DFT results

Compound; Space group; System; Functional; Remark; Result
C (carbon); -; point defect B_{C} in a sheet, site fraction 1/54; r2SCAN+D3(BJ); doubtful; substitution energy 0.61 eV
CaSeO₄ (calcium selenate); P6₂22; neutral point defect Oᵢ, pure-element reservoirs, 36-atom supercell; MACE-MPA-0 (machine-learned potential); -; formation energy 1.63 eV
(110) rock salt barium telluride surface; -; thickness t = 7.4 Å; DFT (PBEsol); -; "mean distance to the nearest neighbour 3.423 Å; distance between the film's outermost nuclei 4.887 Å; shortest distance between two atoms 3.381 Å"
W3MoSe4Te3S; Pm; -; PET-OMat-S+D3(BJ) (machine-learned potential); -; volume 21.4 Å³ per atom
(112̄0) ordered Mg₀.₅Zn₀.₅O surface; R3̄m; thickness t = 4.6 Å; DFT (PBE); -; "mean distance to the nearest neighbour 2.033 Å; distance between the film's outermost nuclei 2.954 Å; shortest distance between two atoms 2.006 Å"
TaNbN; P4/nmm; -; DFT (PBE); -; volume 13.2 Å³ per atom
Cu₂Mg₂SbSn; Pmn2₁; -; r2SCAN meta-GGA; -; density of states within about 0.4 eV of the Fermi level 0.249 states/eV per atom
Al₂GaInN₄; Pm; neutral point defect Va_{Al} (site 1 of 2), 32-atom supercell; PBE+D3; -; "net spin moment of the cell 3 μB; largest spin moment on one atom 0.597 μB"